crystal & symmetry & theory & net moment [μB per atom] \\
\hline
Hf$_{3}$AlSi$_{2}$ & Cmcm, No. 63 & DFT-r2SCAN & 0.00 \\